Simulation summary

Crystal	Case	Theory	Ground-state Bader charge of Ru [e]	Final-state partial charge on Ru from Bader analysis, including the charge of the core hole [e]
Ru(0001) with one hcp-bound O atom per four top-layer Ru atoms (2×2 periodicity)	surface Ru atom (bonded to O and 9 Ru, and to Cl of the adsorbate; 1.1 Å below the adsorbate-free surface's top heavy atom; one of 2 alike) beside intact adsorbed TaCl5, coverage 0.99 per nm²	r2SCAN on r2SCAN+rVV10 geometries	0.33	0.01